{"compound": "hydroxylated α-Al2O3(0001), with 15.3 bridging OH per nm²", "system": "surface Al atom (bonded to 5 O; 1.4 Å below the adsorbate-free surface's top heavy atom) beside intact adsorbed MoOCl4, coverage 0.73 per nm²", "method": "r2SCAN ΔSCF on r2SCAN+rVV10 geometries", "remark": "its lab check passed, but had no case like this; a bond of the surface opens", "Al 2p3/2 binding energy shift relative to the substrate peak [eV]": 0.43, "Al 2p3/2 initial-state shift vs. the substrate line [eV]": 0.32, "final-state term of ΔEB(Al 2p3/2) relative to the substrate peak [eV]": 0.11}